First-principles data

* titanium(III) nitride, Ti monovacancy neighboring an Au dopant on a Ti site, lowest-energy state along the hop path: RPBE (remark: not checked against measurements) minimum principal component of the elastic dipole tensor (positive = expansive) 8.3 eV, second-largest principal component of the elastic dipole tensor (positive if the defect expands the lattice) 14.4 eV, largest principal value of the elastic dipole tensor (positive for lattice expansion) 19.5 eV
* W2C (P-31m), dissolved Co, rich limits set by the pure elements or spontaneous vacancies, ignoring other compounds: r2SCAN (remark: not checked against measurements) activation energy for interstitial diffusion at equilibrium under W-rich conditions, referenced to the most stable site 4.00 eV, activation energy for interstitial diffusion at equilibrium under C-rich conditions, referenced to the most stable site 4.04 eV
* wurtzite AlN with Er on 33.3% of the cation sites, stress-free, one quasi-random Al32Er16N48 cell: r²SCAN+rVV10 mass density 5.881 g/cm3, effective polar phonon frequency for E ⊥ c 558 cm-1, effective polar phonon frequency along the c axis 462 cm-1
* Ni6/Ru(0001), lowest in energy among the heaped or upright isomers: r²SCAN+rVV10 shortest Ni-Ni bond length in the cluster 2.25 Å, closest contact with a surface Ru atom 2.39 Å, cluster charge by Bader (QTAIM) partitioning 0.18 e, Σm_Hirshfeld over the cluster atoms (spin only) 4.9 μ_B, cluster–substrate binding energy excluding the relaxation of the detached cluster (positive = bound) 12.71 eV
* hexagonal boron nitride, Ca dopant on a B site: HSE06 (remark: not checked against measurements) max. stable charge state q 1 e, lowest stable charge state q -1 e
* SiI₂(CH₃)₂/Mo(110): detailed balance with unit sticking on r²SCAN+rVV10//rev-vdW-DF2 (remark: the same calculation in rev-vdW-DF2 missed its lab check on binding energies; some starts fell apart, so it may be short-lived) log10(k_d/s⁻¹) for desorption at 200 °C 0.0, log10(k_d/s⁻¹) for desorption at 300 °C 2.8, log10(k_d/s⁻¹) for desorption at 400 °C 4.8
* neutral loss of CO on electron ionization of gas-phase FeI₂(CO)₄ (giving rearranged FeI₂(CO)₃⁺ + 2e⁻): ωB97M-V//ωB97X-D3(BJ) (remark: not checked against measurements; a ground state's spin is unsure; spin-contaminated; lacks the spin-orbit correction) thermochemical onset at 0 K 9.70 eV
* gallium monoarsenide, Ga monovacancy neighboring an O dopant on an As site, -1 charge state, S = 1/2, symmetry close to Cs: HSE06 sum of As atomic spin populations 0.84 electrons, sum of Ga atomic spin populations 0.15 electrons, sum of O atomic spin populations 0.00 electrons
* gas-phase dissociative ionization e⁻ + MoPhF5 → MoF5⁺ + Ph + 2 e⁻: B2GP-PLYP-D3(BJ)//ωB97X-D3(BJ) (remark: not checked against measurements) thermochemical onset at 0 K 11.62 eV
* 2-atom ruthenium cluster supported on monolayer PtSe₂ in the 1T phase, lowest in energy among the flat-lying isomers: r²SCAN+rVV10 (remark: its magnetic state differs between methods) shortest Ru-Ru bond length in the cluster 3.10 Å, closest contact with a surface Se atom 2.32 Å, cluster charge by Bader (QTAIM) partitioning 0.53 e, Σm_Hirshfeld over the cluster atoms (spin only) 3.4 μ_B, cluster–substrate binding energy excluding the relaxation of the detached cluster (positive = bound) 4.98 eV
* amorphous In-Zn oxide (In:Zn = 2:1), metal with a share of the trapped electrons at interstitial H (charge -1; with two electrons trapped on metals): LAK on r²SCAN geometries (remark: such values missed their lab check, which had only other elements; a learned potential made the glass; most sites may ionize in a larger cell; some sites aren't minima in HSE06; most sites include a lasting rearrangement of the glass; most sites are probably less stable than at charge +1) mean abs(C_Q) of ¹¹⁵In over 13 sites where the atom is In 229 MHz, lower end of the range of ¹¹⁵In C_Q magnitudes at 13 indium sites 92 MHz, unsigned quadrupolar coupling C_Q of the ¹¹⁵In nucleus, greatest value among 13 sites where the species is In 442 MHz, standard deviation (1σ) of the magnitude of the ¹¹⁵In quadrupolar coupling constant C_Q over 13 In sites 105 MHz, ¹¹⁵In NMR quadrupolar coupling magnitude abs(C_Q), averaged over the 3 sites with 3 In–O bonds each 251 MHz, ¹¹⁵In NMR quadrupolar coupling magnitude abs(C_Q), averaged over the 6 sites with 4 In–O bonds each 279 MHz
* hydrogenated amorphous carbon (a-C:H) with 36% H (modelled as C96H54), one CO molecule: transition-state theory on r²SCAN+rVV10 (remark: not checked against measurements; the glass is a bond-switching model; for the intact gas, which may also react with the glass; uncertain by an order of magnitude or more; a real film may be far more permeable; in some cells a lower path may be missing) median log10 gas permeability over 5 cells (mol·m⁻¹·s⁻¹·Pa⁻¹, dilute limit, 25 °C) -44.3, median log10 gas permeability over 5 cells (mol·m⁻¹·s⁻¹·Pa⁻¹, dilute limit, 200 °C) -33.7, median log10 gas permeability over 5 cells (mol·m⁻¹·s⁻¹·Pa⁻¹, dilute limit, 400 °C) -28.2